At the PBEsol level, W$_3$Sn in Pm$\bar{3}$n shows a density of electronic states g(E) within roughly 0.2 eV on either side of the Fermi level of 0.534 states/eV per atom, a modulus of rigidity (Hill average) of 118.1 GPa, an isotropic Young's modulus in the Voigt–Reuss–Hill (VRH) scheme of 307.9 GPa, a C$_{11}$ of 484.6 GPa, a C$_{12}$ of 150.2 GPa and a C$_{44}$ of 93.25 GPa.
At the PBEsol level, BaMgCu$_5$P$_2$ in P4/mmm shows a ΔH$_f$ of -0.38 eV/atom.
At the PBEsol level, Nb$_3$Au$_2$ in I4/mmm (uniaxial strain ∥ [001]: +1.5%) shows a calculated band gap of 0.00 eV.
At the TASK level, BaSrIn$_2$Sb$_2$ in P$\bar{3}$m1 shows a calculated band gap of 0.00 eV.
At the r2SCAN level, K$_2$PdF$_3$I in Amm2 shows a ΔH$_f$ of -2.09 eV/atom.
At the PBEsol+U level, Ba3HfMn2O9 in P-3m1 (+3% shear strain between [0001] and [11-20]) shows a maximum local spin moment of 2.854 μ_B.
At the PBEsol level, IrCr$_2$SbO$_8$ in Cmmm shows a calculated band gap of 0.00 eV.
According to HSE06+D3, C2F6Se in P21/m (at 1.5 GPa) (remark: doubtful: two programs disagree under rev-vdW-DF2) has a lattice parameter a of 5.638 angstrom, a b-axis length of 7.504 angstrom, a unit cell dimension c of 5.744 angstrom and a volumetric change of -10.88 %.
According to HSE06, Zn$_2$CdS$_3$ in Cmc2$_1$ has a calculated band gap of 2.86 eV.
According to MACE-MPA-0 (machine-learned potential), Mg$_6$Ni$_2$Ag in P$\bar{3}$m1 (in the Mg$_6$Ir$_2$Ag lattice) has a bulk elastic modulus of 63 GPa.
According to PBEsol, ZrNbGa$_4$ in P6/mmm (remark: without LO-TO splitting) has a highest-frequency Γ mode without LO–TO splitting of 224 1/cm.
According to GLLB-SC, C6H2F4O2 in P21/c (+3% biaxial strain in the (010) plane, other dimensions held) has a calculated band gap of 5.23 eV.
At the PBEsol level, Co$_2$Pd$_2$Ni$_3$ in Cm (strained +1.5% in shear between [010] and [100]) shows a density of electronic states g(E) within roughly 0.2 eV on either side of the Fermi level of 1.131 states/eV per atom, a spin polarisation in the vicinity of the Fermi level of -75.72 %, a maximum local spin moment of 1.888 μ_B, an energy difference ΔE with respect to the unstrained lattice of 1.138 meV/atom and a shear stress component of 2.047 GPa.
According to BEEF-vdW, Pd$_2$In in C2/m has a mean atomic volume of 17.5 A^3/atom.
According to r2SCAN, Pb5STe4 in R-3m (+0.75% biaxial strain in the (11-20) plane) has a unit cell dimension c of 55.96 angstrom, a calculated density of 7.849 g/cm^3, an average nearest-neighbour interatomic distance of 3.191 angstrom, a shortest S nearest-neighbour distance of 3.045 angstrom, a longest center-to-vertex distance in the S coordination polyhedron of 3.090 angstrom and a strain component in the direction normal to (11$\bar{2}$0) of -0.542 %.
According to SevenNet-0 (machine-learned potential), ScPtCo$_2$ in P4/mmm (remark: doubtful: it relaxed to a cell whose proportions differ from the given one's by over 8%) has a modulus of rigidity (Hill average) of 31.58 GPa, an isotropic Young's modulus in the Voigt–Reuss–Hill (VRH) scheme of 88.35 GPa, a C$_{11}$ of 176.4 GPa, a C$_{12}$ of 160.5 GPa, a C$_{13}$ of 113.6 GPa and a C$_{33}$ of 187.2 GPa.